scandium–barium neutral-atom pair in isolation, state: lowest found, energy reference: free atoms; scalar-relativistic MP2 (remark: not checked against measurements); interaction energy at a separation of 0.9 Å 273.9 eV; interaction energy at a separation of 1 Å 185.8 eV; interaction energy at a separation of 1.1 Å 124.4 eV; interaction energy at a separation of 1.2 Å 85.15 eV; interaction energy at a separation of 1.3 Å 59.04 eV; interaction energy at a separation of 1.4 Å 41.43 eV
hydroxylated monoclinic HfO2(-111), with 2.3 terminal OH and 2.3 bridging OH per nm², C atom (bonded to O and 2 C, and to O of the surface) of intact adsorbed acetylacetone (enol), coverage 0.76 per nm²; PBEsol ΔSCF on r²SCAN+rVV10 geometries (remark: its lab check passed, but had no case like this; at best metastable, as a reacted form is lower; a bond of the surface opens); binding energy Eb of the carbon 1s level with respect to the vacuum level of the surface without adsorbates (calibrated to one measured line) 292.82 eV